Calculated properties

| formula | case | functional | mean net Bader charge of Pb [e] | mean net Bader charge of Hf [e] | mean net Bader charge of Zr [e] | mean net Bader charge of O [e] |
|---|---|---|---|---|---|---|
| charge-compensated Pb-doped tetragonal Hf0.5Zr0.5O2 (P42/nmc) with Pb on 3.12% of cation sites and vacancies on 1.56% of O sites | relaxed lattice parameters and positions (zero stress), one Zr16Hf15PbO63 SQS, no configurational averaging | r2SCAN+rVV10 | 1.36 | 2.73 | 2.70 | -1.36 |